Calculated properties

Crystal  Symmetry  Case  Method  Remark  Result
Pd in place of one Mo atom 2.3 Å below the stepped Mo(321) surface  -  -  rev-vdW-DF2  this method missed its lab check on pure metals  formation energy of substitutional Pd on the Mo site (referenced to the elemental solids) 1.13 eV; solute segregation energy (zero at the corresponding site 4.0 Å deep, negative where this site is more stable) 0.35 eV
HBr adsorbed on bare Ru(10-10)  -  coverage 1.09 per nm², intact  r2SCAN+rVV10  this method missed its lab check; at best metastable, as a reacted form is lower in r2SCAN+rVV10  adsorbate binding energy E_b (more negative = stronger binding) -0.82 eV
non-crystalline Ga2O3  -  O atom (bonded to 3 Ga at 1.86 to 1.92 Å) (the higher in coupling of 2 such), melt-quench model no. 6, without defects  LAK on r2SCAN geometries  such values missed their lab check; a learned potential made the glass  ¹⁷O quadrupole coupling constant (C_Q) 5.66 MHz
AlN:Mg,Zr (16.7 and 16.7 cat%, respectively), layered hexagonal structure with the layers fixed flat  -  +1% biaxial strain relative to the wurtzite phase's (0001) plane, one Al32Mg8Zr8N48 SQS cell  r2SCAN+rVV10  -  effective coordination of Al atoms 3.7; average length of bonds to Al 1.875 Å; effective coordination of Mg atoms 4.2; average length of bonds to Mg 2.026 Å; effective coordination of Zr atoms 4.4; average length of bonds to Zr 2.057 Å
amorphous 4:2:3 indium-gallium-zinc oxide  -  O atom (neighbours Zn at 2.01 Å (which has 5 O), In at 2.11 Å (5 O), In at 2.12 Å (5 O), Ga at 2.15 Å (5 O); 2.77 Å from the defect) at an O vacancy (charge +2; the missing O was bonded to 2 In and 1 Ga; nearest metals In at 2.3 Å, In at 2.3 Å, Ga at 2.4 Å, Zn at 2.6 Å and Zn at 3.4 Å), 1 eV line broadening, absolute energy scale set by the measured peak of ZnO  r2SCAN with half a core hole  not checked against measurements; a learned potential made the glass  O K-edge absorption cross section at the 1st of 3 peaks 0.95 Mb; maximum cross-section σ_max of O K-edge absorption peak 2 of 3 1.16 Mb; O K-edge XANES peak cross-section (peak 3 of 3) 0.58 Mb
loss of one Cl from adsorbed SiCl3OC(CH3)(CHC(CH3)(O)) to adsorbed SiCl2OC(CH3)(CHC(CH3)(O)) plus adsorbed Cl on Ni/Si-terminated NiSi(010) in the b < a < c setting  -  -  rev-vdW-DF2  this method missed its lab check  transition-state energy relative to the gas-phase reactant -1.76 eV
amorphous 1:3:2 indium-gallium-zinc oxide  -  O atom (bonded to 1 In, 1 Ga and 1 Zn; 3.25 Å from the defect) at interstitial H (charge -1; as a hydroxyl; nearest metals Zn at 2.7 Å, Ga at 2.7 Å, Ga at 2.9 Å, In at 2.9 Å and Ga at 3.2 Å)  r2SCAN meta-GGA  not checked against measurements; a learned potential made the glass; metals trap two of the electrons, and in HSE06 such forms are almost never as stable as charge +1; without the cell's charged background, about 0.2 eV higher per unit of positive charge; with the core hole its sign may differ  O 1s binding energy shift in the initial-state approximation, relative to the O mean in the pristine film 0.29 eV; O 1s binding energy shift without final-state effects, relative to the same atom in the absence of the defect 0.04 eV
cobalt substituted on an W site at the coincidence interface of tetragonal WSi2(110) with Si-terminated 3C-polytype SiC(111)  -  1 solute per 0.71 nm², 4:9 surface unit cell match, twist angle 0.2°, SiC strain -1.7% and -2.5%  r2SCAN meta-GGA  this method missed its lab check; an idealized interface, with no sites tried inside the SiC  Rice-Wang change in work of separation per solute atom, solute on the WSi2 fracture surface (negative if embrittling) -0.75 eV; segregation-induced change in W_sep per unit area (solute staying on the WSi2 fracture surface) -0.17 J m⁻²
H transfer to the surface (SiH3CH3* → SiH2CH3* + H*) on the Si-terminated (112) slab of tetragonal MoSi2 with a preadsorbed I layer of 5.6 atoms nm⁻²  -  lateral cell area: 1.24 nm²  rev-vdW-DF2  this method missed its lab check on clean surfaces' barriers; the barrier may be far too high, as the path may not begin at the reactant's lowest pose; the surface itself rearranges; the layer rearranges into a higher form than its reference, and a lower one may exist; the search may have missed a lower arrangement of the layer  transition-state energy relative to the gas-phase reactant 0.76 eV
AlN:Mg,V (25 and 12.5 cat%, respectively), layered hexagonal structure with the layers fixed flat  -  stress-free, Al30Mg12V6N48 SQS supercell, one configuration  DFT-LDA  not checked against measurements  E − E_wz 27.1 meV per formula unit
substitutional defect Pb_W in an unsupported 2H-WSe2 sheet one monolayer thick  -  -  dielectric-dependent range-separated hybrid r2SCAN  -  q_max (stable charge states) 1 e; stable charge state, min. -2 e
bare Rh(111) surface  -  surface Rh atom (bonded to 9 Rh, and to Cl and Mo of the adsorbate; 0.2 Å above the adsorbate-free surface's top heavy atom; one of 2 alike) beside intact adsorbed MoCl5, adsorption density 1.01 nm⁻²  r2SCAN on r2SCAN+rVV10 geometries  includes a rearrangement of the slab  ground-state q_Bader(Rh) 0.03 e; QTAIM charge of Rh in the presence of the core hole, including the hole's charge -0.08 e
non-crystalline In2O3  -  O atom (bonded to 4 In; 2.96 Å from the defect) at interstitial H (charge -1; as H on metal; nearest metals In at 1.9 Å, In at 2.0 Å, In at 2.8 Å, In at 3.0 Å and In at 3.3 Å)  r2SCAN meta-GGA  not checked against measurements; a learned potential made the glass; usually not the lowest form at this charge; without the cell's charged background, about 0.2 eV higher per unit of positive charge; with the core hole its sign may differ  O 1s binding energy shift in the initial-state approximation, relative to the O mean in the pristine film 0.06 eV; O 1s binding energy shift without final-state effects, relative to the same atom in the absence of the defect 0.13 eV
diamond cubic Si  Fd-3m  Au on Si's site next to Ga on Si's site, charge 0, spin 1, about C3v symmetry, nucleus: Au with 3 Si at 2.42 Å and 1 Ga at 2.66 Å, part of the defect and with the most spin  PBEsol on HSE06 geometries  the ground state is unsure  site spin magnetisation (Voronoi-cell integration) 0.279 electrons
single Zn adatom at a type-A step edge (square microfacet) of Co(0001)  -  -  transition-state theory on r2SCAN+rVV10 with RPBE's prefactor  this method missed its lab check on barriers; the prefactor is assumed, and may be tenfold off  per-path rate constant for interlayer exchange down the step at 25 °C 1600 s⁻¹; per-path rate constant for interlayer exchange down the step at 100 °C 96000 s⁻¹; per-path rate constant for interlayer exchange down the step at 250 °C 1e+07 s⁻¹; per-path rate constant for interlayer exchange down the step at 400 °C 1.4e+08 s⁻¹
clean Ge(001)-(2×1) surface  -  reaction Si2H6(g) → Si2H5* + H* (dissociative adsorption; Si2H5 goes to the P atom and H to the Ge atom) at the two atoms of one dimer (bare Ge and bare P), lateral cell area of 2.56 nm²  transition-state theory on rev-vdW-DF2//r2SCAN+rVV10  r2SCAN+rVV10 missed its lab check on barriers  log₁₀ of the rate of crossing the barrier from the gas, per free site, in s⁻¹, at p = 1 Torr and T = 300 °C 0.8; log₁₀ of the rate of crossing the barrier from the gas, per free site, in s⁻¹, at p = 1 Torr and T = 400 °C 0.9; log₁₀ of the rate of crossing the barrier from the gas, per free site, in s⁻¹, at p = 1 Torr and T = 500 °C 1.0; log10 of the rate constant in s⁻¹ from the adsorbed state at 300 °C 8.3; log10 of the rate constant in s⁻¹ from the adsorbed state at 400 °C 8.8; log10 of the rate constant in s⁻¹ from the adsorbed state at 500 °C 9.2
Al diffusion along the coincidence interface of Cu(111) with two sheets of graphene  -  near-coincidence match of 12:13 surface cells, in-plane rotation 16.1°, misfit accommodated by straining graphene -1.5% and -1.5%  RPBE+D4  the same calculation in r2SCAN missed its lab check; an idealized interface  energy barrier for migration along [-101] of the pair formed by Al on a Cu site and a Cu vacancy 0.73 eV; energy barrier for migration along [1-21] of the pair formed by Al on a Cu site and a Cu vacancy 0.73 eV
O vacancy with 2 added F atoms near the amorphous La2O3/amorphous SiO2 interface  -  within non-crystalline La2O3, 1.8 Å from interface no. 1  HISS  one site in one model; includes a wider rearrangement of the stack; involves a charge at which the stack's own anions bond to each other; the same calculation in HSE06 missed its lab check  thermodynamic transition level ε(+2/0) relative to the valence band maximum of amorphous La2O3 2.10 eV
α-CaF2  -  pair made of fluorine-site oxygen and fluorine-site oxygen, energetically preferred configuration in each charge state  DD-r2SCAN  not checked against measurements  relaxation volume for q = +2, E_F at the VBM 15.3 Å^3; relaxation volume at charge +2, Fermi level at the bottom of the conduction band 38.0 Å^3
gaseous PHCl2  -  name: dichlorophosphine  binary-encounter-Bethe (BEB) theory on Hartree-Fock orbitals with an ωB97M-V threshold  this method missed its lab check  maximum total electron ionization cross section σ_max 9.75 Å²
BP:Ge (F-43m, [Ge] = 1.3×10²¹ cm⁻³, 3.12% of the B sublattice)  -  neutral dopants in a periodic supercell, undoped r2SCAN lattice parameters, without SOC  LAK on r2SCAN geometries  not checked against measurements  free-electron count per dopant 1
amorphous gallium zinc oxide with an atomic Ga:Zn ratio of 5:1  -  H atom (neighbours Ga at 1.55 Å (which has 3 O), Ga at 2.17 Å (3 O); nearest O at 2.43 and 2.49 Å; H at 2.13 Å) at an O vacancy holding two H (charge 0; as two H on metals; the missing O was bonded to 3 Ga; nearest metals Ga at 1.7 Å, Ga at 1.9 Å, Ga at 2.3 Å, Ga at 3.3 Å and Ga at 3.4 Å)  r2SCAN meta-GGA  such values missed their lab check, which had only other elements; a learned potential made the glass  ²H C_Q 0.080 MHz; asymmetry parameter of the nuclear quadrupole interaction 0.19
Ag  Fm-3m  in tension along [100], other stresses relaxed  r2SCAN meta-GGA  past the first instability in r2SCAN  E_strain at tensile strain ε = 12.5% 43.9 meV/atom; E_strain at tensile strain ε = 15% 63.3 meV/atom; E_strain at tensile strain ε = 17.5% 85.7 meV/atom; E_strain at tensile strain ε = 20% 110.7 meV/atom; E_strain at tensile strain ε = 22.5% 138.0 meV/atom; E_strain at tensile strain ε = 25% 167.3 meV/atom
the aqueous equilibrium [Bi(C2H5O7P2)(H2O)4] + H2O ⇌ [Bi(C2H5O7P2)(OH)(H2O)4]⁻ + H⁺  -  ligand, in any protonation state: 1-hydroxyethane-1,1-diphosphonate  ωB97M-V/C-PCM//B3LYP-D4 with no outer waters and a literature proton hydration energy  the same calculation in ωB97M-V/SMD missed its lab check  −log K_a at 25 °C 4.9